Compound & Space group & Theory & Remark & m$_h$* (harmonic average over directions) [m₀] \\
\hline
ordered Cs$_{0.75}$K$_{0.25}$F & R3m & EV93 & doubtful & 2.162 \\